Simulation summary

crystal	symmetry	system	method	remark	result
VRh	No. 123	Ge at the Rh position, 1/16 substitution	GGA-PBEsol	-	density of states within about 0.4 eV of the Fermi level 1.006 states/eV per atom
ScTi2N2	No. 71	-	vdW-DF2	-	density of states within about 0.2 eV of the Fermi level 0.580 states/eV per atom
Ga2Al3BAs6	Cm	-	r²SCAN	-	formation energy -0.4 eV per atom
AgSn4	No. 125	-	LDA	doubtful	density of states within about 0.2 eV of the Fermi level 0.409 states/eV per atom
CuMnGaSeS2	No. 1	-	evGW0@r²SCAN	not the ground state	calculated band gap 1.3 eV
Sr3Cd2P4	No. 12	(010) slab, thickness t = 6.4 Å	GGA-PBEsol	doubtful: the cells may differ in a second way, such as a distortion that only some of them made, so their differences needn't come from the stated change	ionization potential 3.3 eV
HfTi3Al2	No. 164	Nb at the Hf position, 1/6 substitution	N12	-	density of states within about 0.4 eV of the Fermi level 1.020 states/eV per atom
Sr2Ca2Zn3	No. 166	neutral vacant Zn site (11-fold site), 28-atom host supercell, chemical potentials taken from the elemental phases	GGA-PBEsol	-	formation energy 0.6 eV